Q: What does r2SCAN meta-GGA give for cubic In₂O₃ (space group Ia-3) in which S replaces 2.08% of the O atoms (9.5×10²⁰ cm⁻³) (periodic array of neutral dopants, at the undoped r2SCAN lattice, site symmetry 1) (remark: not checked against measurements)?
A: The average bond length around S is 2.424 Å, the minimum nearest-neighbor bond length d_min of S is 2.350 Å, the longest first-neighbour distance around the sulfur atom is 2.490 Å, the S offset from the regular lattice position is 0.23 Å and the mean nearest-neighbour distance at the substitution site in the pristine host is 2.188 Å.

Q: What does r2SCAN meta-GGA give for R3m-phase InGaZnO₄ doped on the O site at S/(S + O) = 2.78 at.% (1.4×10²¹ S atoms/cm³) (crystal with Ga and Zn in separate layers, periodic array of neutral dopants, site beside 1 Ga and 3 Zn, at the undoped r2SCAN lattice, site symmetry m) (remark: not checked against measurements; the cell's shape limits the site symmetry; another form is close in energy, and other methods may prefer it)?
A: The average bond length around S is 2.242 Å, the minimum nearest-neighbor bond length d_min of S is 2.229 Å, the longest first-neighbour distance around the sulfur atom is 2.280 Å, the S offset from the regular lattice position is 0.20 Å and the mean nearest-neighbour distance at the substitution site in the pristine host is 1.988 Å.